Within optB88-vdW, CrB in Cmcm, #63 is found to have a total magnetic moment per atom of 0.0 μB/atom.
WAl4 in Cm, #8 was studied in vdW-DF-cx, where its total magnetic moment per atom equals 0.0 μB/atom.
Within AM05, A15 V3Sn in Pm-3n is found to have a total magnetic moment per atom of 0.0 μB/atom.
Within RPBE, pyrite FeS2 is found to have a total magnetic moment per atom of 0.0 μB/atom.
ScRh3 in Pm-3m, #221 was studied in DFT (LDA), where its total magnetic moment per atom equals 0.0 μB/atom.
LuCo3 in R-3m, #166 was studied in r2SCAN+D3, where its total magnetic moment per atom equals 1.0 μB/atom.
Within r2SCAN+D4, CsOs2O6 in Fd-3m (remark: in its own antiferromagnetic order) is found to have a total magnetic moment per atom of 0.0 μB/atom.
Within r2SCAN+D4, GdCd4O(BO3)3 in Cm, #8 (remark: in its own antiferromagnetic order) is found to have a total magnetic moment per atom of 0.0 μB/atom.
Within revPBE, Cr5Ge3 in I4/mcm, #140 (remark: in its own antiferromagnetic order) is found to have a total magnetic moment per atom of 0.0 μB/atom.
TmNi2B2C in I4/mmm, #139 was studied in AM05 (remark: 4f moments left out), where its total magnetic moment per atom equals 0.0 μB/atom.
Within BLYP, L21 Ni2VSn (remark: in its own antiferromagnetic order) is found to have a total magnetic moment per atom of 0.0 μB/atom.
spinel ZnFe2O4 in Fd-3m was studied in RPBE (remark: in its own antiferromagnetic order), where its total magnetic moment per atom equals 0.0 μB/atom.